Calculated properties

Bi2Te2S on PdS2; r2SCAN+rVV10 with HSE06 band edges (remark: this method failed a lab check: barrier for holes); valence band offset (PdS2 relative to Bi2Te2S) -0.566 eV
Tl2Sr(SeO4)2 [R-3m], valence-band holes; HSE06 with spin–orbit coupling; peak τ-scaled power factor σS²/τ at 300 K 23 ×10¹⁰ W/(m K² s); peak τ-scaled power factor σS²/τ at 600 K 36 ×10¹⁰ W/(m K² s); peak τ-scaled power factor σS²/τ at 900 K 39 ×10¹⁰ W/(m K² s)
Mg2SiO4 [P-3m1], F_O center, 6i, frac. coords. 0.19 0.81 0.22, growth conditions minimizing the defect's E_form; r2SCAN with HSE06 band edges; formation energy with the Fermi level at midgap 0.68 eV
ordered FeSe0.5S0.5 [P4mm]; hybrid DFT (HSE06); theoretical smallest direct gap 2.17 eV
quaternary Heusler VCoRuSi; DFT (r2SCAN); Ranganathan–Ostoja-Starzewski anisotropy index 0.42
Ta2IrPd [P4/mmm]; DFT (r2SCAN); principal component of the electric field gradient at the tantalum site 0.97 ×10²¹ V/m²; abs(CQ) for Ta 74.6 MHz; highest NQR transition frequency for Ta 16.0 MHz; principal component of the electric field gradient at the iridium site -0.78 ×10²¹ V/m²; asymmetry parameter η of the Ir EFG tensor 0.00
zinc-blende Ge0.5Si0.5, Ga_Ge center; hybrid DFT (HSE06); (0/-) defect level below the bottom of the conduction band 1.07 eV
Zr2FeRu [Fm-3m]; r2SCAN with spin–orbit coupling; m_orb(Fe) for M ∥ c 0.021 Bohr magnetons; orbital contribution to the Fe magnetic moment with spins oriented along the a axis 0.021 Bohr magnetons
LaScC [Pmmn]; r2SCAN+rVV10; ρλ product along the least favorable axis 78.4 ×10⁻¹⁶ Ω m²
ZnO [P63mc], In_Zn center, 2b site at fractional coordinates 1/3, 2/3, 0.17, optimal growth conditions for forming this defect; r2SCAN with HSE06 band edges (remark: further charges may be stable); formation energy with the Fermi level at midgap -0.73 eV
CaLa2Au [P4mm]; DFT (r2SCAN); abs(CQ) for Au 118 MHz; highest NQR transition frequency for Au 59.0 MHz
ordered W0.75Mo0.25Se2 [P-6m2]; r2SCAN with spin–orbit coupling (remark: The undoped crystal's own electrons and holes change the coefficient by 10 μV/K or more up to 10¹⁸ per cm³ at 900 K, and the second set's often at heavier doping and lower temperature too. Those values hang on the gap, and on giving electrons and holes the same relaxation time. r2SCAN usually makes a gap too narrow. HSE06 gives these bands a gap of 1.31 eV); intrinsic c-axis conductivity normalised by the relaxation time τ at 600 K 0.00013 ×10¹⁸ per Ω m s; intrinsic c-axis conductivity normalised by the relaxation time τ at 900 K 0.0054 ×10¹⁸ per Ω m s
Y(HCO2)3 [R3m]; DFT (r2SCAN); vibrational entropy at 50 K 9 J/(mol K)
Tm6UO12 [R-3], Tm_U center, under the most favorable growth conditions for the defect; r2SCAN with HSE06 band edges; charge-state -2 formation energy (EF at the VB maximum) 6.89 eV; charge-state -3 formation energy (EF at the VB maximum) 8.42 eV
CuNbO3 [C2/m], Nb_Cu center, 4g site at (0, 0.15, 0), under growth conditions most favorable to the defect; r2SCAN with HSE06 band edges (remark: further charges may be stable); charge-state +3 formation energy (EF at the VB maximum) 0.78 eV; charge-state +2 formation energy (EF at the VB maximum) 2.29 eV
BaFe4As12 [Im-3]; DFT (r2SCAN); principal component of the electric field gradient at the barium site 0.62 ×10²¹ V/m²; asymmetry parameter η of the Ba EFG tensor 0.09; abs(CQ) for Ba 3.52 MHz; highest NQR transition frequency for Ba 1.76 MHz; principal component of the electric field gradient at the iron site 8.97 ×10²¹ V/m²; asymmetry parameter η of the Fe EFG tensor 0.58
NaAuP [C2/m]; DFT (r2SCAN); abs(CQ) for Au 697 MHz; highest NQR transition frequency for Au 381 MHz
Ti2CrAl [P4/mmm]; r2SCAN with spin–orbit coupling; m_orb(Cr) for M ∥ c -0.004 Bohr magnetons; orbital contribution to the Cr magnetic moment with spins oriented along the a axis -0.005 Bohr magnetons
V5Fe4P4 [I4/m]; DFT (r2SCAN); magnetic ordering (Curie) temperature 552 K; spin wave stiffness D 140 meV Å²; Aex 4.2 pJ/m
FeRhAu [Cmcm]; DFT (r2SCAN); abs(CQ) for Au 78.0 MHz; highest NQR transition frequency for Au 41.9 MHz
GdBiOSe2 [P4/nmm]; r2SCAN with spin–orbit coupling; m_orb(Gd) for M ∥ c 0.018 Bohr magnetons; orbital contribution to the Gd magnetic moment with spins oriented along the a axis 0.015 Bohr magnetons
Co2PdGe2 [P4/mbm]; DFT (r2SCAN); energy difference E_non-AM − EAM between the most stable non-altermagnetic and altermagnetic orders 2.4 meV per magnetic atom
Y2ScN3 [Immm], V_N center, on the 4j site with fractional coordinates 0.5, 0, 0.16; DD-RSH-CAM (remark: By its imaginary polar vibration the perfect crystal would distort at 0 K, and these numbers are for the undistorted form); (3+/2+) defect level above the top of the valence band 0.22 eV; (3+/2+) defect level below the bottom of the conduction band 0.81 eV
CuAu-ordered CuInS2 [P-4m2], In on S's site; hybrid DFT (HSE06); emission FWHM at 300 K for hole capture in charge state 0 0.29 eV